- oxidative addition reaction MoCl4 + GeH4 → MoH(GeH3)Cl4 in the gas phase: ωB97X-D3(BJ) Mo partial charge in the first reactant (Hirshfeld scheme) 0.61 e, reacting Ge-H bond distance in reactant 2 1.53 Å, Mayer bond order of the reacting Ge-H bond in the second reactant 0.96, Hirshfeld charge on Ge in the second reactant 0.24 e
- gas-phase oxidative addition Mo(EtCp)2 + CH3OH → MoH(CH3O)(EtCp)2: ωB97X-D3(BJ) Mo partial charge in the first reactant (Hirshfeld scheme) 0.36 e, reacting O-H bond distance in reactant 2 0.96 Å, Mayer bond order of the reacting O-H bond in the second reactant 0.98, Hirshfeld charge on O in the second reactant -0.26 e